Calculated properties

At the r2SCAN+U level, Ca3Ni3(AsO4)4 (P21/c) shows a total magnetic moment per atom of 0.00 μ_B/atom.
According to r²SCAN, LaNi5Ge2 (Immm) has a La-5d N(E$_F$) per eV per La atom of 0.36, a La-4f N(E$_F$) per eV per La atom of 0.051, a Ni-3d N(E$_F$) per eV per Ni atom of 0.67, a Ge-4s N(E$_F$) per eV per Ge atom of 0.017 and a Ge-4p N(E$_F$) per eV per Ge atom of 0.38.
According to r²SCAN, CsCd(SCN)3 (P21/c) has a C$_{44}$ of 6.2 GPa, a C$_{55}$ of 5.2 GPa, a C$_{66}$ of 9.0 GPa, a C$_{15}$ of 4.5 GPa, a C$_{25}$ of -1.8 GPa and a C$_{35}$ of 0.3 GPa.
At the HSE06 level, MoRu3 (P63/mmc) shows a computed E$_{gap}$ of 0.00 eV.